| compound | case | functional | remark | ε(+1/0) − E_VBM, a-Al2O3 [eV] | ε(0/-1) − E_VBM, a-Al2O3 [eV] |
|---|---|---|---|---|---|
| H interstitial near the amorphous Al2O3/amorphous SiO2 interface | 3.6 Å into the amorphous SiO2 from interface 1, bonded to 1 O at charge +1, bonded to 1 Si at charge -1 | HISS | one site in one model; a metastable level in HSE06; its depth differs with its charge; the same calculation in HSE06 missed its lab check | 6.07 | 3.04 |